Computed values

Q: What does LAK on r2SCAN geometries give for an O atom (bonded to 2 In, 1 Ga and 1 Zn; 2.80 Å from the defect) at interstitial H (charge -1; as H on metal; nearest metals Zn at 1.6 Å, In at 1.9 Å, Zn at 2.9 Å, In at 3.1 Å and Ga at 3.2 Å) in a-InGaZnO4 model prepared by cooling at 270 K/ps (remark: such values missed their lab check; a learned potential made the glass; usually not the lowest form at this charge)?
A: The NQCC C_Q for ¹⁷O is -2.42 MHz.

Q: What does transition-state theory on ωB97M-V//r2SCAN+rVV10 give for the reaction O-[C5H13O2Si]* + HfCp2Me2 → O-Hf(C5H5)2Me* + [C5H13O2Si]Me (HfCp2Me2 = bis(cyclopentadienyl)dimethylhafnium) at a full inhibitor layer of trimethoxy(propyl)silane (bound by Si(nPr)(OMe)3 + H* → SiC5H13O2* + CH4O; 2.8 per nm²), less one molecule per cell, on amorphous SiO2 with 4.1 OH per 100 Å² of surface (1.45 nm² slab cell, gas phase at 10 Pa) (remark: not checked against measurements; a higher saddle may lie on the way; from a constrained structure, not a true saddle; one patch of a glass that a learned potential made; the slab has a lower form; with estimated vibrations)?
A: The log₁₀ of the net reaction rate per surface site (s⁻¹) at 150 °C, side reactions ignored is -20.3, the log₁₀ of the net reaction rate per surface site (s⁻¹) at 250 °C, side reactions ignored is -17.0 and the log₁₀ of the net reaction rate per surface site (s⁻¹) at 350 °C, side reactions ignored is -14.8.

Task: estimate the RPBE on rescaled r2SCAN geometries result for a free-standing 1.42 nm thick (100) film of Mo [Im-3m] (9 atomic layers) (remark: this method missed its lab check on elements' work functions).
Answer: workfunction ϕ 3.69 eV

Task: estimate the transition-state theory on HSE06-D3(BJ)//r2SCAN+rVV10 result for the reaction O-[C4H12NSi]* + Hf(MeCp)2Me2 → O-Hf(MeCp)2Me* + [C4H12NSi]Me (Hf(MeCp)2Me2 = dimethylbis(methylcyclopentadienyl)hafnium) at a full inhibitor layer of bis(dimethylamino)dimethylsilane (bound by SiMe2(NMe2)2 + H* → SiC4H12N* + C2H7N; 1.7 per nm²) on amorphous HfO2 with 6.7 OH per 100 Å² of surface (1.19 nm² slab cell, gas phase at 10 Pa) (remark: not checked against measurements; crowded by its periodic images; from a constrained structure, not a true saddle; one patch of a glass that a learned potential made; other bonds change too; the final products' energy is unknown; with estimated vibrations).
Answer: log₁₀ of the net reaction rate per surface site (s⁻¹) at 150 °C, side reactions ignored -39.3, log₁₀ of the net reaction rate per surface site (s⁻¹) at 250 °C, side reactions ignored -32.4 and log₁₀ of the net reaction rate per surface site (s⁻¹) at 350 °C, side reactions ignored -27.7

Q: What does optB88-vdW//rev-vdW-DF2 give for H abstraction from AlH(N(CH3)3)* by the Ir(111) surface giving Al(N(CH3)3)* + H* (remark: the same calculation in rev-vdW-DF2 missed its lab check; a bond is so stretched that an adsorbate may be little more than its pieces)?
A: The transition-state energy relative to the adsorbed reactant is 0.16 eV.

Task: estimate the HISS result for an interstitial Sc atom (Sc_{i}) in diamond cubic Si [Fd-3m] (total spin moment of 0 μB in the +3 charge state and 1 μB in the +2 charge state) (remark: such barriers missed their lab check, and real ones can be far lower).
Answer: ΔE_b for hole capture, q = +2 (classical, from potential energy curves along the configuration coordinate) 0.12 eV and activation barrier for capture of a hole at charge +2, Marcus model 0.13 eV

Task: estimate the RPBE//r2SCAN+rVV10 result for the reaction aniline → C6H6N* + H* (by C-H scission) on clean (0001) facet of Ru (1.01 nm² periodic slab model) (remark: r2SCAN+rVV10 missed its lab check on barriers).
Answer: E_a from the adsorbed state 0.95 eV and transition-state energy relative to the separated reactants 0.07 eV

Task: estimate the r2SCAN+rVV10 result for the etch step (*N)2SiF2 + HF(g) → (*N)SiF3 + *NH (HF breaking the Si-N back bond; once the site has reacted with 1 HF) on a-Si3N4 with 4.3 NH2/nm² and 4.3 NH/nm² (reacting Si: initial d(Si-F) = 1.59, 1.61 Å, d(Si-N) = 1.73, 1.75 Å, 1.73 Å bond broken, 1.16 nm² supercell) (remark: one patch of a glass that a learned potential made; one site of one small amorphous model; the surface is metastable, as it has a lower form).
Answer: ΔZPE‡ (relative to the adsorbed state) -0.03 eV, change in zero-point energy from the separated reactants to the transition state 0.04 eV and zero-point energy correction to the adsorption energy prior to reaction 0.07 eV

Task: estimate the r2SCAN+rVV10 result for the reaction AsH3(g) → AsH2* + H* (dissociative adsorption) at the two atoms of one dimer (bare Si and bare Si) on clean Si(001)-(2×1) with a subsurface Sn atom under the reaction site (2.36 nm² simulation cell).
Answer: ZPE correction to the apparent activation barrier, measured from the separated reactants -0.01 eV and ΔE_ZPE of the product state, referenced to the separated reactants 0.07 eV

Task: estimate the transition-state theory on optB88-vdW//r2SCAN+rVV10 result for triethylaluminium adsorbed on a full inhibitor layer of aniline (bound by aniline → C6H6N* + ½ H2; 2.0 per nm²) on clean (110) facet of W (1.48 nm² slab cell, gas phase at 10 Pa) (remark: not checked against measurements; the inhibitors move aside, over an unknown barrier; with estimated vibrations).
Answer: log10 of the equilibrium fractional coverage by the intact molecule at 250 °C, ignoring reactions 0.0

Q: What does r2SCAN+rVV10 give for the reaction O-H* + O-TiCl3* → (O)2TiCl2* + HCl (later ligand exchange; following O-H* + TiCl4 → O-TiCl3* + HCl; the grafted Ti is bonded to one O and two OH of the surface) on hydroxylated (0001) surface of α-Al2O3 with a bridging OH density of 15.3 nm⁻² (1.37 nm² simulation cell) (remark: this method missed its lab check on barriers)?
A: The energy barrier is 1.08 eV, the reverse barrier from the adsorbed products is 0.29 eV and the energetic span δE, max(E_j − E_i) with state j after state i, desorption included is 1.38 eV.

Task: estimate the rev-vdW-DF2 result for outward H diffusion at NiSi(010) (Ni/Si termination) (axes b < a < c, 1.7 H atoms/nm², from its most stable site 2.15 to 4.3 Å deep to that up to 2.15 Å deep) (remark: not checked against measurements).
Answer: overall classical barrier height (ZPE excluded) 0.16 eV, ZPE(TS) − ZPE(IS) 0 eV and pre-exponential factor at 300 °C 1e+13 s⁻¹